crystal, system, method, remark, result
the reaction SiHF2* → SiHF* + F* on Mo(111), -, r2SCAN+rVV10//rev-vdW-DF2, the same calculation in rev-vdW-DF2 missed its lab check, forward activation barrier from the adsorbed reactant 0.50 eV
reaction SiCH3* → CH3* + Si* on Si-terminated tetragonal MoSi2(112), -, r2SCAN+rVV10//rev-vdW-DF2, the same calculation in rev-vdW-DF2 missed its lab check; the surface itself rearranges, forward activation barrier from the adsorbed reactant 1.13 eV
elementary step COOH* → CO₂* + H* on β-Mo₂N(001) (Mo/N termination), -, RPBE//rev-vdW-DF2, -, forward activation barrier from the adsorbed reactant 0.94 eV
CHOH(ads) → COH(ads) + H(ads) on Si-terminated CoSi₂(111), -, r2SCAN+rVV10//rev-vdW-DF2, the same calculation in rev-vdW-DF2 missed its lab check, forward activation barrier from the adsorbed reactant 1.16 eV
the reaction CH3N* → CH3* + N* on Ni(111), -, rev-vdW-DF2, this method missed its lab check, forward activation barrier from the adsorbed reactant 1.65 eV
"H-transfer step from adsorbed CH₃C(C)CH to the Ir(111) surface, CH₃C(C)CH* → CH₃C(C)C* + H*", -, optB88-vdW//rev-vdW-DF2, the same calculation in rev-vdW-DF2 missed its lab check, forward activation barrier from the adsorbed reactant 0.94 eV
reaction Rh(Me-amd)* → Rh* + Me-amd* on Rh(111), "Me-amd: N,N'-dimethylacetamidinate", r2SCAN+rVV10//rev-vdW-DF2, the same calculation in rev-vdW-DF2 missed its lab check; the saddle has no imaginary mode on a rigid slab; the slab's lower magnetic state isn't used, forward activation barrier from the adsorbed reactant 0.14 eV
*SiF₃I → *SiF₃ + *I on the Ni/Si-terminated NiSi(111) facet, -, rev-vdW-DF2, this method missed its lab check, forward activation barrier from the adsorbed reactant 0.33 eV; apparent activation energy relative to the gas-phase reactant -0.07 eV
the reaction CHCO* → CHC* + O* on Ru(0001), -, RPBE//rev-vdW-DF2, -, forward activation barrier from the adsorbed reactant 1.41 eV
the reaction SiI2N(CH3)2* → N(CH3)2* + SiI2* on Si-terminated C49-TiSi2(021) (axes a < c < b), -, RPBE//rev-vdW-DF2, the saddle has no imaginary mode on a rigid slab; further bonds break past the saddle, forward activation barrier from the adsorbed reactant 0.32 eV
"SiBrCH₃(ads) → SiCH₃(ads) + Br(ads) on TiSi(210) (Si termination, b < c < a setting)", -, rev-vdW-DF2, this method missed its lab check, forward activation barrier from the adsorbed reactant 0.16 eV
C₂H₅* decomposition to CH₃* + CH₂* on an Ni-terminated δ-Ni₂Si(100) slab with axes labelled so that b < a < c, -, optB88-vdW//rev-vdW-DF2, the same calculation in rev-vdW-DF2 missed its lab check, forward activation barrier from the adsorbed reactant 1.03 eV
the reaction CH3O* → CH3* + O* on Al-terminated θ-CuAl2(001), -, optB88-vdW//rev-vdW-DF2, the same calculation in rev-vdW-DF2 missed its lab check, forward activation barrier from the adsorbed reactant 1.05 eV
surface reaction cyclo[CH(SiI₃)CHCHCHCH](ads) → Cp(ads) + SiI₃(ads) on Si-terminated MnP-type RhSi(011) (b < a < c setting), -, r2SCAN+rVV10//rev-vdW-DF2, the same calculation in rev-vdW-DF2 missed its lab check; a reactant or product has no intact minimum, forward activation barrier from the adsorbed reactant 1.34 eV; apparent activation energy relative to the gas-phase reactant -0.80 eV
the reaction Ta(N(CH3)2)3(NH2)* → Ta(HN(CH3)2)(N(CH3)2)2(NH)* on N-terminated ε-TaN(10-11), -, optB88-vdW//rev-vdW-DF2, the same calculation in rev-vdW-DF2 missed its lab check, forward activation barrier from the adsorbed reactant 1.88 eV
Al(C₂H₅)Br(ads) → Al(C₂H₅)(ads) + Br(ads) on Al-terminated Al₃Ti(110), -, RPBE//rev-vdW-DF2, -, forward activation barrier from the adsorbed reactant 0.11 eV
dissociation of adsorbed RuCl(CO) into adsorbed RuCl and CO on the Al-terminated RuAl(100) surface, -, rev-vdW-DF2, this method missed its lab check, forward activation barrier from the adsorbed reactant 1.60 eV
reaction Ru(dmbd)(CO)* → Ru(dmbd)* + CO* on Ru/Si-terminated CsCl-type RuSi(110), "dmbd: 2,3-dimethylbutadiene", rev-vdW-DF2, this method missed its lab check, forward activation barrier from the adsorbed reactant 0.60 eV
*CH₃CCHCCH → *CH₂CCHCCH + *H on the Al/Ir-terminated IrAl(110) facet, -, RPBE//rev-vdW-DF2, -, forward activation barrier from the adsorbed reactant 1.06 eV
PH dissociation step (PH* → H* + P*) on PtSi(011) with Si termination in the b < a < c setting, -, r2SCAN+rVV10//rev-vdW-DF2, the same calculation in rev-vdW-DF2 missed its lab check, forward activation barrier from the adsorbed reactant 0.61 eV
reaction Ni(dmap)2* → Ni(CH3N(CH3)CH2C(CH3)O)(dmap)* + H* on Al/Ni-terminated NiAl(110), dmap: 1-dimethylamino-2-propoxide, rev-vdW-DF2, this method missed its lab check, forward activation barrier from the adsorbed reactant 1.31 eV; apparent activation energy relative to the gas-phase reactant -0.71 eV
the reaction Al(C2H5)2Cl* → Al(C2H5)2* + Cl* on Al-terminated Al3Ta(110), -, optB88-vdW//rev-vdW-DF2, the same calculation in rev-vdW-DF2 missed its lab check, forward activation barrier from the adsorbed reactant 0.51 eV; apparent activation energy relative to the gas-phase reactant -1.18 eV
H elimination from adsorbed cyclo[CCHCHCHCH] to adsorbed cyclo[CCCHCHCH] plus adsorbed H on the Si-terminated NbSi₂(10-12) surface, -, RPBE//rev-vdW-DF2, the surface itself rearranges, forward activation barrier from the adsorbed reactant 1.09 eV
the reaction SiFN(CH3)2* → N(CH3)2* + SiF* on Si-terminated IrSi(011) (axes b < a < c), -, r2SCAN+rVV10//rev-vdW-DF2, the same calculation in rev-vdW-DF2 missed its lab check, forward activation barrier from the adsorbed reactant 0.88 eV
*CH₂NH → *CH₂N + *H on the Al/Rh-terminated RhAl(110) facet, -, RPBE//rev-vdW-DF2, -, forward activation barrier from the adsorbed reactant 0.91 eV; apparent activation energy relative to the gas-phase reactant 0.37 eV
the reaction CH3C(CH3)OH* → CH3C(CH3)O* + H* on W(110), -, r2SCAN+rVV10//rev-vdW-DF2, the same calculation in rev-vdW-DF2 missed its lab check, forward activation barrier from the adsorbed reactant 0.62 eV